1. Y2MgZn2 (P4/mbm): r2SCAN meta-GGA (remark: metallic, and in good metals electrons carry most of the heat) bulk modulus divided by modulus of rigidity 1.93, P-wave velocity VP 4.66 km/s, shear wave velocity 2.58 km/s, average speed of sound 2.87 km/s, Debye temperature θD 299 K, minimum lattice thermal conductivity 0.67 W m⁻¹ K⁻¹
2. KCr5S8 (C2/m, monoclinic): r2SCAN meta-GGA bulk modulus divided by modulus of rigidity 1.57, P-wave velocity VP 5.65 km/s, shear wave velocity 3.32 km/s, average speed of sound 3.68 km/s, Debye temperature θD 414 K, minimum lattice thermal conductivity 0.98 W m⁻¹ K⁻¹
3. La2ScIr4Ga3 (P-4m2, tetragonal): r2SCAN meta-GGA (remark: metallic, and in good metals electrons carry most of the heat) bulk modulus divided by modulus of rigidity 4.01, P-wave velocity VP 3.99 km/s, shear wave velocity 1.73 km/s, average speed of sound 1.95 km/s, Debye temperature θD 216 K, minimum lattice thermal conductivity 0.57 W m⁻¹ K⁻¹
4. Li6Ge2O7 (P21/c, monoclinic): r2SCAN meta-GGA bulk modulus divided by modulus of rigidity 1.86, P-wave velocity VP 6.53 km/s, shear wave velocity 3.66 km/s, average speed of sound 4.07 km/s, Debye temperature θD 562 K, minimum lattice thermal conductivity 1.7 W m⁻¹ K⁻¹
5. half-Heusler ZrNiSb: r2SCAN meta-GGA (remark: metallic, and in good metals electrons carry most of the heat) bulk modulus divided by modulus of rigidity 2.19, P-wave velocity VP 5.21 km/s, shear wave velocity 2.77 km/s, average speed of sound 3.10 km/s, Debye temperature θD 345 K, minimum lattice thermal conductivity 0.84 W m⁻¹ K⁻¹
6. TaNbCu2Al2 (Amm2, orthorhombic): r2SCAN meta-GGA (remark: metallic, and in good metals electrons carry most of the heat) bulk modulus divided by modulus of rigidity 1.65, P-wave velocity VP 6.05 km/s, shear wave velocity 3.50 km/s, average speed of sound 3.89 km/s, Debye temperature θD 476 K, minimum lattice thermal conductivity 1.2 W m⁻¹ K⁻¹
7. Bi3O3S (R-3, rhombohedral): r2SCAN meta-GGA (remark: metallic, and in good metals electrons carry most of the heat) bulk modulus divided by modulus of rigidity 1.16, P-wave velocity VP 2.77 km/s, shear wave velocity 1.75 km/s, average speed of sound 1.93 km/s, Debye temperature θD 211 K, minimum lattice thermal conductivity 0.47 W m⁻¹ K⁻¹
8. Ca2Zn3Ga4Al (P-4m2, tetragonal): r2SCAN meta-GGA (remark: metallic, and in good metals electrons carry most of the heat) bulk modulus divided by modulus of rigidity 1.56, P-wave velocity VP 4.93 km/s, shear wave velocity 2.90 km/s, average speed of sound 3.21 km/s, Debye temperature θD 359 K, minimum lattice thermal conductivity 0.84 W m⁻¹ K⁻¹
9. Ni2Co3Te3O16 (Cm, monoclinic): r²SCAN+U bulk modulus divided by modulus of rigidity 1.77, P-wave velocity VP 5.85 km/s, shear wave velocity 3.32 km/s, average speed of sound 3.69 km/s, Debye temperature θD 489 K, minimum lattice thermal conductivity 1.4 W m⁻¹ K⁻¹
10. Zr4Pd3Pt (Pm, monoclinic): r2SCAN meta-GGA (remark: metallic, and in good metals electrons carry most of the heat) bulk modulus divided by modulus of rigidity 4.22, P-wave velocity VP 4.57 km/s, shear wave velocity 1.94 km/s, average speed of sound 2.19 km/s, Debye temperature θD 245 K, minimum lattice thermal conductivity 0.66 W m⁻¹ K⁻¹
11. RhTa3S6 (P6322): r2SCAN meta-GGA (remark: metallic, and in good metals electrons carry most of the heat) bulk modulus divided by modulus of rigidity 1.45, P-wave velocity VP 5.13 km/s, shear wave velocity 3.07 km/s, average speed of sound 3.40 km/s, Debye temperature θD 391 K, minimum lattice thermal conductivity 0.94 W m⁻¹ K⁻¹
12. LaCu2Sb2O4Se2 (I4/mmm): r²SCAN+rVV10 (remark: metallic, and in good metals electrons carry most of the heat) bulk modulus divided by modulus of rigidity 1.86, P-wave velocity VP 4.25 km/s, shear wave velocity 2.38 km/s, average speed of sound 2.65 km/s, Debye temperature θD 309 K, minimum lattice thermal conductivity 0.77 W m⁻¹ K⁻¹
13. BaY2Se4 (Pnma, orthorhombic): r²SCAN+rVV10 bulk modulus divided by modulus of rigidity 1.88, P-wave velocity VP 4.31 km/s, shear wave velocity 2.40 km/s, average speed of sound 2.67 km/s, Debye temperature θD 260 K, minimum lattice thermal conductivity 0.54 W m⁻¹ K⁻¹
14. CuInAl (P4/nmm, tetragonal): r2SCAN meta-GGA (remark: metallic, and in good metals electrons carry most of the heat) bulk modulus divided by modulus of rigidity 1.82, P-wave velocity VP 4.90 km/s, shear wave velocity 2.76 km/s, average speed of sound 3.07 km/s, Debye temperature θD 348 K, minimum lattice thermal conductivity 0.84 W m⁻¹ K⁻¹
15. Sc3Pd2CuIn3 (P-62m, hexagonal): r2SCAN meta-GGA (remark: metallic, and in good metals electrons carry most of the heat) bulk modulus divided by modulus of rigidity 2.16, P-wave velocity VP 4.76 km/s, shear wave velocity 2.55 km/s, average speed of sound 2.85 km/s, Debye temperature θD 318 K, minimum lattice thermal conductivity 0.77 W m⁻¹ K⁻¹
16. Ir2In2B (Immm, orthorhombic): r2SCAN meta-GGA (remark: metallic, and in good metals electrons carry most of the heat) bulk modulus divided by modulus of rigidity 2.38, P-wave velocity VP 4.44 km/s, shear wave velocity 2.30 km/s, average speed of sound 2.58 km/s, Debye temperature θD 305 K, minimum lattice thermal conductivity 0.79 W m⁻¹ K⁻¹
17. LaNiRhSnP (P4/nmm, tetragonal): r2SCAN meta-GGA (remark: metallic, and in good metals electrons carry most of the heat) bulk modulus divided by modulus of rigidity 1.89, P-wave velocity VP 5.22 km/s, shear wave velocity 2.91 km/s, average speed of sound 3.24 km/s, Debye temperature θD 367 K, minimum lattice thermal conductivity 0.89 W m⁻¹ K⁻¹
18. FePd6Bi (Fm-3m, cubic): r2SCAN meta-GGA (remark: metallic, and in good metals electrons carry most of the heat) bulk modulus divided by modulus of rigidity 2.85, P-wave velocity VP 4.48 km/s, shear wave velocity 2.19 km/s, average speed of sound 2.46 km/s, Debye temperature θD 292 K, minimum lattice thermal conductivity 0.78 W m⁻¹ K⁻¹
19. La2Cu2O2TeS (P4mm, tetragonal): r2SCAN meta-GGA bulk modulus divided by modulus of rigidity 2.35, P-wave velocity VP 4.37 km/s, shear wave velocity 2.28 km/s, average speed of sound 2.55 km/s, Debye temperature θD 286 K, minimum lattice thermal conductivity 0.71 W m⁻¹ K⁻¹
20. La8GeSb3Te4 (R-3m, rhombohedral): r²SCAN+rVV10 (remark: metallic, and in good metals electrons carry most of the heat) bulk modulus divided by modulus of rigidity 1.80, P-wave velocity VP 4.02 km/s, shear wave velocity 2.27 km/s, average speed of sound 2.53 km/s, Debye temperature θD 232 K, minimum lattice thermal conductivity 0.45 W m⁻¹ K⁻¹
21. paraelectric SbSI (Pnma): r²SCAN+rVV10 bulk modulus divided by modulus of rigidity 1.75, P-wave velocity VP 2.70 km/s, shear wave velocity 1.54 km/s, average speed of sound 1.71 km/s, Debye temperature θD 164 K, minimum lattice thermal conductivity 0.33 W m⁻¹ K⁻¹
22. FeCo2SnN (P4/mmm): r2SCAN meta-GGA (remark: metallic, and in good metals electrons carry most of the heat) bulk modulus divided by modulus of rigidity 2.11, P-wave velocity VP 5.83 km/s, shear wave velocity 3.14 km/s, average speed of sound 3.51 km/s, Debye temperature θD 463 K, minimum lattice thermal conductivity 1.3 W m⁻¹ K⁻¹
23. ZrRhGa2 (Cmcm, orthorhombic): r2SCAN meta-GGA (remark: metallic, and in good metals electrons carry most of the heat) bulk modulus divided by modulus of rigidity 2.37, P-wave velocity VP 5.31 km/s, shear wave velocity 2.76 km/s, average speed of sound 3.09 km/s, Debye temperature θD 362 K, minimum lattice thermal conductivity 0.93 W m⁻¹ K⁻¹
24. Fe3(AsO4)2(O2)4 (P1, triclinic): r²SCAN+U bulk modulus divided by modulus of rigidity 2.19, P-wave velocity VP 4.49 km/s, shear wave velocity 2.39 km/s, average speed of sound 2.67 km/s, Debye temperature θD 334 K, minimum lattice thermal conductivity 0.91 W m⁻¹ K⁻¹